| Crystal | Symmetry | System | Method | Remark | Surface energy referenced to the bulk and molecular H2 [J/m²] |
|---|---|---|---|---|---|
| SiGe (001) | C2/c, #15 | 8.3-Å-thick slab passivated with hydrogen | PBE | doubtful: it includes the strain energy of another functional's geometry | 0.533 |